DFT results

At the r2SCAN+D3(BJ) level, VS3 (P-1) (+1.5% shear strain between [100] and [010]) shows a net magnetic moment of 0.0 μB per atom.